Computed values

BaF2(111), reaction Ba(CO)2* + 2 F* → Ba vacancy + BaF2(CO)2(g) at a top Ba atom (originally bonded to 7 F), 1.48 nm² cell | ωB97M-V//r2SCAN+rVV10 (remark: not checked against measurements; a state may be metastable) | energy cost of releasing the etch product from the surface into the gas phase: 6.09 eV
CuCl2(001), reaction Cu(OiPr)* + Cl* → Cu vacancy + CuCl(OiPr)(g) at a top Cu atom (originally bonded to 4 Cl), 1.67 nm² cell | r2SCAN+rVV10 (remark: not checked against measurements; a lower magnetic state may exist) | energy cost of releasing the etch product from the surface into the gas phase: 3.42 eV
MnCl2(10-14), reaction Mn(dmpe)* + 2 Cl* → Mn vacancy + MnCl2(dmpe)(g) (dmpe = 1,2-bis(dimethylphosphino)ethane) at a top Mn atom (originally bonded to 5 Cl), 1.58 nm² cell | ωB97M-V//r2SCAN+rVV10 (remark: not checked against measurements) | energy cost of releasing the etch product from the surface into the gas phase: 3.35 eV
GaF3(01-12), fivefold site, reaction Ga(NMe3)2* + 3 F* → Ga vacancy + GaF3(NMe3)2(g) at a top Ga atom (originally bonded to 5 F), 2.01 nm² cell | HSE06-D3(BJ)//r2SCAN+rVV10 (remark: not checked against measurements; a state may be metastable) | energy cost of releasing the etch product from the surface into the gas phase: 2.52 eV